Calculated properties

Li7O6Ta [#146], [11-20]–[1-100] shear strain: +1.5% / vdW-DF-C09 (remark: doubtful) / electron effective mass m* 2.50 m_0
CdLi2MgSb2 [#115] / PBEsol+D3(BJ) / electron effective mass m* 0.29 m_0
polar orthorhombic O2Zr, [010]–[100] shear strain: +1.5% / mBJ / electron effective mass m* 1.43 m_0
Cd8S6SeTe [#6] / LDA / electron effective mass m* 0.08 m_0